Simulation summary

## PbSnSe2 in P21/c, temperature: 300
derived from AMSET without the carriers' screening of phonons (r²SCAN's bands fitted to HSE06's, with spin-orbit coupling), and from the phonons' Boltzmann equation (r²SCAN+rVV10) results
dimensionless figure of merit at 600 K, optimised over electron concentration, with the phonon thermal conductivity scaled from 300 K: 0.96